Calculations on HfPd5Cu2 (space group I4/mmm) with DFT (r2SCAN) yield a σ_abs/V for a small spherical nanoparticle in water at λ = 400–700 nm of 12 μm²/μm³ and a σ_abs/V for a small spherical nanoparticle in water at λ = 700–1350 nm of 3.2 μm²/μm³.
Calculations on RbTlB2Cl8 (space group P-3) with hybrid DFT (HSE06) yield a calculated smallest direct band-gap energy Eg,dir of 6.43 eV, a calculated energy gap including spin-orbit interaction of 5.73 eV and a calculated minimum vertical band gap in the presence of SOC of 5.81 eV.
With DFT (r2SCAN), we obtain for Ra2PtScO6 (space group Fm-3m) a heat of formation of -2.42 eV atom⁻¹.
Calculations on Ca6Rh2Au (space group Immm) with DFT (r2SCAN) yield a magnetic moment of 0.05 Bohr magnetons per atom.
Calculations on Au4BrCl3 (space group Cmm2) with r2SCAN+rVV10 yield a mh* (DOS) of 1.2 m₀, a NV (300 K) of 3.4e+19 cm^-3 and an energy spacing of the two uppermost valence bands of 0.07 eV.
Calculations on LaAgZn2 (space group Pnma) with DFT (r2SCAN) yield an Im ε_inter at ħω = 3 eV of 8.5 and an Im ε_inter at ħω = 5 eV of 5.9.
With DFT (r2SCAN), we obtain for Sr2Au3Zn4Bi (space group P-4m2) a n(Bi 6p) per atom summed over filled states of 4.3 and a bismuth 6p band centre (filled states only, Fermi level at zero) of -3.23 eV.
With DFT (r2SCAN), we obtain for NiPd2Ga8 (space group C2/m) a σ_abs/V for a small spherical nanoparticle in water at λ = 400–700 nm of 12 μm²/μm³ and a σ_abs/V for a small spherical nanoparticle in water at λ = 700–1350 nm of 3.2 μm²/μm³.
With r2SCAN+U, we obtain for SrUF6 (space group Fm-3m) a mean Bader basin volume V_Bader of Sr of 17.9 Å³, a mean Bader basin volume V_Bader of U of 17.8 Å³ and a mean Bader basin volume V_Bader of F of 18.7 Å³.
With DFT (r2SCAN), we obtain for Zr5AgSn3 (space group P6_3/mcm) a Zr 4d contribution to N(EF) in states per eV per Zr atom of 1.05, an Ag 4d contribution to N(EF) in states per eV per Ag atom of 0.041, a Sn 5s contribution to N(EF) in states per eV per Sn atom of 0.016 and a Sn 5p contribution to N(EF) in states per eV per Sn atom of 0.11.
With DFT (r2SCAN), we obtain for Zr4Pt (space group I4/m) a lightness (L*) of 81, an a* (CIELAB colour) of 2, a color parameter b* of 2 and a CIELAB chroma C* of 3.
Calculations on CaCdI4 (space group C2/m) with r2SCAN+rVV10 yield a mh* (DOS) of 2.6 m₀, a NV (300 K) of 1.1e+20 cm^-3 and an energy spacing of the two uppermost valence bands of 0.01 eV.
With DFT (r2SCAN), we obtain for Mn6Ga2CN (space group Fm-3m) a n(C 2p) per atom summed over filled states of 3.5, a carbon 2p band centre (filled states only, Fermi level at zero) of -5.43 eV, a n(N 2p) per atom summed over filled states of 4.4 and a nitrogen 2p band centre (filled states only, Fermi level at zero) of -6.26 eV.
Calculations on Sr3Ni4Cu4 (space group I-43m) with DFT (r2SCAN) yield a density of states at the Fermi level of 0.16 per eV per atom.
With DFT (r2SCAN), we obtain for Sr2Ir3AgSb4 (space group P-4m2) an unscreened Drude plasma energy of 3.96 eV, a minimum unscreened plasma energy over polarizations of 2.50 eV, a lowest-energy plasmon of 14.71 eV, a −ε′/ε″ (633 nm) of 0.39, an αs (opaque sample) of 44 % and a T_vis of a 10 nm film of 47 %.
Calculations on YCu4Ag (space group F-43m) with DFT (r2SCAN) yield a ħω_p of 3.66 eV, a Fermi-surface rms average of vF of 3.47 ×10⁵ m/s and a ρ·λ of 15.1 ×10⁻¹⁶ Ω m².
Calculations on ordered Cs0.5K0.5GaCl4 (space group R-3) with r2SCAN+rVV10 yield an effective mass of conduction electrons within the a–b plane of 0.59 m₀ and an effective mass of electrons along the crystallographic c axis of 0.71 m₀.
Calculations on BaZnCoF6 (space group C2/c) with r2SCAN+U yield a slope of Eg versus pressure of -9.5 meV/GPa, a calculated band gap volume deformation potential of 0.62 eV, a calculated dE_g^dir/d ln V of 0.52 eV, a volume scaling exponent of the magnetic moment of -0.01 and an incompressibility K of 65.4 GPa.
Calculations on La2NiAuZn (space group P2_1/m) with DFT (r2SCAN) yield a density of states at the Fermi level of 0.87 per eV per atom.
With r2SCAN+rVV10, we obtain for Na2InNp3Te6 (space group C2/m) a heat of formation of -1.19 eV atom⁻¹.
Calculations on MnNiSi2 (space group Cm) with DFT (r2SCAN) yield a closest Mn–Si contact distance of 2.35 Å and a closest Ni–Si contact distance of 2.36 Å.
With DFT (r2SCAN), we obtain for Mg2RhAl4Ge2 (space group I4/mmm) (remark: metallic, and in good metals electrons carry most of the heat) an electronic thermal conductivity from the Wiedemann–Franz law at 300 K of 26 W/(m·K), a B/G of 1.92, a longitudinal sound velocity of 5.91 km s⁻¹, a transverse sound velocity of 3.28 km s⁻¹, a vm of 3.65 km s⁻¹, a T_Debye of 416 K and a minimum phonon thermal conductivity of 1.0 W/(m·K).
With r2SCAN+rVV10, we obtain for C7H14CuN4S2 (space group P2_1) a closest N–H contact distance of 1.02 Å, a closest C–H contact distance of 1.08 Å, a closest C–N contact distance of 1.17 Å, a closest C–S contact distance of 1.62 Å and a closest Cu–N contact distance of 1.94 Å.
Calculations on La2NiRh3Sb4 (space group P-4m2) with DFT (r2SCAN) yield a n(La 5d) per atom summed over filled states of 2.2, a lanthanum 5d band centre (filled states only, Fermi level at zero) of -2.43 eV, a n(La 4f) per atom summed over filled states of 0.2, a lanthanum 4f band centre (filled states only, Fermi level at zero) of -1.68 eV, a n(Ni 3d) per atom summed over filled states of 8.9 and a nickel 3d band centre (filled states only, Fermi level at zero) of -1.56 eV.
With DFT (r2SCAN), we obtain for La3Rh2 (space group R-3c) a shear modulus of 16.7 GPa, a Young's modulus of 45.0 GPa, a Poisson ratio of 0.35, a crystal density of 7.02 g/cc, an incompressibility K of 49.9 GPa and a universal anisotropy index A^U of 0.05.
Calculations on La4IrSe3 (space group Cmmm) with r2SCAN+rVV10 yield a N(EF) including spin-orbit coupling of 0.68 per eV per atom.
Calculations on Yb2Te4O11 (space group C2/c) with DFT (r2SCAN) yield a heat of formation of -1.85 eV atom⁻¹.
With DFT (r2SCAN), we obtain for Mg3Zn2Sn (space group P4/mmm) an Im ε_inter at ħω = 3 eV of 9.1 and an Im ε_inter at ħω = 5 eV of 2.1.
With DFT (r2SCAN), we obtain for CaLa2Zn8 (space group Immm) a heat of formation of -0.33 eV atom⁻¹.
With DFT (r2SCAN), we obtain for Sc3NSe (space group Cmcm) an Im ε_inter at ħω = 3 eV of 6.3 and an Im ε_inter at ħω = 5 eV of 7.3.
Calculations on LaCeGe4 (space group I-4m2) with DFT (r2SCAN) yield a density of states at the Fermi level of 0.44 per eV per atom.
With r2SCAN+U, we obtain for FeU3(PO4)6 (space group R3) a magnetic moment of 0.24 Bohr magnetons per atom.